Computed values

When the dissociative (e,2e) reaction of gas-phase CF3CHO leading to neutral CF3CO and the H⁺ ion (parent molecule: trifluoroacetaldehyde) is calculated with ωB97M-V//ωB97X-D3(BJ), the thermochemical threshold E_th(0 K) is 17.35 eV.

We ran ωB97M-V//ωB97X-D3(BJ) on the gas-phase dissociative ionization e⁻ + ZnEt(NEtMe) → Zn(NEtMe) + C2H5⁺ + 2 e⁻ (remark: not checked against measurements) and found that its thermochemical threshold E_th(0 K) is 11.01 eV.

We ran r²SCAN-D4//ωB97X-D3(BJ) on the gas-phase ion-pair formation e⁻ + SiH2(NMe3) → SiH(NMe3)⁺ + H⁻ + e⁻ (remark: not checked against measurements) and found that its thermochemical threshold E_th(0 K) is 8.65 eV.

We ran r²SCAN-D4//ωB97X-D3(BJ) on the dissociative (e,2e) reaction of gas-phase YOF leading to neutral YO and the F⁺ ion (remark: not checked against measurements) and found that its thermochemical threshold E_th(0 K) is 23.49 eV.

We ran PBE0-D3(BJ)//ωB97X-D3(BJ) on the gas-phase ion-pair formation e⁻ + Mo(CO)2(PMe3) → Mo(CO)(PMe3)⁻ + CO⁺ + e⁻ (remark: not checked against measurements; a ground state's spin is unsure) and found that its thermochemical threshold E_th(0 K) is 16.14 eV.

We ran ωB97M-V//ωB97X-D3(BJ) on the gas-phase dissociative ionization e⁻ + MoCpH(CO) → MoCpH⁺ + CO + 2 e⁻ (remark: not checked against measurements) and found that its thermochemical threshold E_th(0 K) is 8.01 eV.

We ran ωB97M-V//ωB97X-D3(BJ) on the gas-phase ion-pair formation e⁻ + Ru(EtCp)Et → Ru(EtCp)⁺ + C2H5⁻ + e⁻ (remark: not checked against measurements) and found that its thermochemical threshold E_th(0 K) is 8.89 eV.

We ran CCSD(T)//ωB97X-D3(BJ) on dissociative electron ionisation of an isolated AlCl(OSiH3) molecule into AlCl⁺, neutral SiH3O and 2 outgoing electrons (remark: not checked against measurements) and found that its thermochemical threshold E_th(0 K) is 12.99 eV.

When the gas-phase dissociative ionization e⁻ + TaMe3 → TaMe2 + CH3⁺ + 2 e⁻ is calculated with B2GP-PLYP-D3(BJ)//ωB97X-D3(BJ) (remark: not checked against measurements; a ground state's spin is unsure; spin-contaminated), the thermochemical threshold E_th(0 K) is 12.89 eV.

When the gas-phase ion-pair formation e⁻ + Ta(NtBu)(NEtMe)2 → Ta(NtBu)(NEtMe)⁻ + NEtMe⁺ (rearranged) + e⁻ is calculated with B2GP-PLYP-D3(BJ)//ωB97X-D3(BJ) (remark: not checked against measurements), the thermochemical threshold E_th(0 K) is 8.62 eV.

We ran CCSD(T)//ωB97X-D3(BJ) on the gas-phase dissociative ionization e⁻ + IrCl(NH2) → Ir(NH2)⁺ + Cl + 2 e⁻ (remark: not checked against measurements; a ground state's spin is unsure; spin-contaminated) and found that its thermochemical threshold E_th(0 K) is 12.04 eV.

We ran PBE0-D3(BJ)//ωB97X-D3(BJ) on the gas-phase dissociative electron attachment e⁻ + Ru(Me-amd)(CO)2 → Ru(CO)2 + Me-amd⁻ (Me-amd: N,N'-dimethylacetamidinato) (remark: not checked against measurements) and found that its thermochemical threshold E_th(0 K) is 2.39 eV.

When the gas-phase dissociative electron attachment e⁻ + SiCl3(OMe) → SiCl3 + OCH3⁻ is calculated with CCSD(T)//ωB97X-D3(BJ) (remark: not checked against measurements), the thermochemical threshold E_th(0 K) is 3.59 eV.

When the gas-phase dissociative ionization e⁻ + NHEt → CH2=NH + CH3⁺ + 2 e⁻ (parent molecule: ethylaminyl radical) is calculated with CCSD(T)//ωB97X-D3(BJ) (remark: not checked against measurements), the thermochemical threshold E_th(0 K) is 10.62 eV.

When the gas-phase dissociative electron attachment e⁻ + i-C3F7OCH3 → CH3OC(CF3)2⁻ + F (parent molecule: heptafluoroisopropyl methyl ether) is calculated with ωB97M-V//ωB97X-D3(BJ) (remark: not checked against measurements), the thermochemical threshold E_th(0 K) is 2.52 eV.

When the gas-phase DEA channel CH2FCH=CH2 + e⁻ → CH2FCHCH⁻ + H (parent molecule: 3-fluoropropene) is calculated with r²SCAN-D4//ωB97X-D3(BJ) (remark: not checked against measurements), the thermochemical threshold E_th(0 K) is 3.52 eV.

We ran r²SCAN-D4//ωB97X-D3(BJ) on the gas-phase dissociative electron attachment e⁻ + MnH(CO)4 → Mn(CO)4⁻ + H (remark: not checked against measurements; the double hybrid and the other functionals disagree) and found that its thermochemical threshold E_th(0 K) is 0.19 eV.

We ran r²SCAN-D4//ωB97X-D3(BJ) on the gas-phase electron-impact dissociative ionization e + GeHI3 → GeI3⁺ + H + 2e (remark: not checked against measurements) and found that its thermochemical threshold E_th(0 K) is 10.45 eV.

When the gas-phase dissociative electron attachment e⁻ + c-C5H10 → C5H9⁻ (SMILES [CH]1CCCC1) + H (parent molecule: cyclopentane) is calculated with ωB97M-V//ωB97X-D3(BJ) (remark: not checked against measurements), the thermochemical threshold E_th(0 K) is 4.26 eV.

When the gas-phase ion-pair formation e⁻ + WO(NMe2) → WO⁺ + NMe2⁻ + e⁻ is calculated with r²SCAN-D4//ωB97X-D3(BJ) (remark: not checked against measurements), the thermochemical threshold E_th(0 K) is 11.05 eV.

We ran PBE0-D3(BJ)//ωB97X-D3(BJ) on the gas-phase ion-pair formation e⁻ + WCl5(OiPr) → WCl4(OiPr)⁺ + Cl⁻ + e⁻ (remark: not checked against measurements) and found that its thermochemical threshold E_th(0 K) is 6.61 eV.

When the gas-phase dissociative electron attachment e⁻ + CoF2(NH2) → CoF(NH2) + F⁻ is calculated with r²SCAN-D4//ωB97X-D3(BJ) (remark: not checked against measurements; an electronic state is unsure), the thermochemical threshold E_th(0 K) is 0.59 eV.

We ran PBE0-D3(BJ)//ωB97X-D3(BJ) on the gas-phase dissociative electron attachment e⁻ + AlH(NEtMe2) → Al(NEtMe2) + H⁻ (remark: not checked against measurements) and found that its thermochemical threshold E_th(0 K) is 2.33 eV.

We ran CCSD(T)//ωB97X-D3(BJ) on the dissociative (e,2e) reaction of gas-phase ScCl3 leading to neutral ScCl2 and the Cl⁺ ion (remark: not checked against measurements) and found that its thermochemical threshold E_th(0 K) is 18.36 eV.

We ran CCSD(T)//ωB97X-D3(BJ) on F⁻ production by DEA to gas-phase WF(NH2) with W(NH2) as the neutral fragment (remark: not checked against measurements; a ground state's spin is unsure) and found that its thermochemical threshold E_th(0 K) is 2.64 eV.

When the gas-phase dissociative electron attachment e⁻ + CuCl(SMe2) → Cu(SMe2) + Cl⁻ is calculated with B2GP-PLYP-D3(BJ)//ωB97X-D3(BJ) (remark: not checked against measurements), the thermochemical threshold E_th(0 K) is 1.48 eV.

We ran B2GP-PLYP-D3(BJ)//ωB97X-D3(BJ) on dissociative ionization of gaseous SF by electron impact to form S⁺ + F + 2 e⁻ (remark: not checked against measurements) and found that its thermochemical threshold E_th(0 K) is 13.80 eV.

When the gas-phase dissociative ionization e⁻ + AlCl2(OSiMe3) → AlCl(OSiMe3)⁺ (rearranged) + Cl + 2 e⁻ is calculated with r²SCAN-D4//ωB97X-D3(BJ) (remark: not checked against measurements), the thermochemical threshold E_th(0 K) is 11.72 eV.

We ran r²SCAN-D4//ωB97X-D3(BJ) on the gas-phase dissociative ionization e⁻ + NC4H8 → C4H7N⁺ (SMILES C1=NCCC1) + H + 2 e⁻ (parent molecule: the neutral radical of the pyrrolidino ligand) (remark: not checked against measurements) and found that its thermochemical threshold E_th(0 K) is 10.36 eV.

We ran CCSD(T)//ωB97X-D3(BJ) on the electron-induced heterolytic cleavage AlBr2I → AlBrI⁺ + Br⁻ in the gas phase (remark: not checked against measurements) and found that its thermochemical threshold E_th(0 K) is 8.23 eV.

When the gas-phase dissociative electron attachment e⁻ + Me2S2 → CH3SS⁻ + CH3 (parent molecule: dimethyl disulfide) is calculated with ωB97M-V//ωB97X-D3(BJ) (remark: not checked against measurements), the thermochemical threshold E_th(0 K) is 0.81 eV.

When the gas-phase ion-pair formation e⁻ + S2 → S⁺ + S⁻ + e⁻ (parent molecule: disulfur) is calculated with r²SCAN-D4//ωB97X-D3(BJ) (remark: not checked against measurements), the thermochemical threshold E_th(0 K) is 13.00 eV.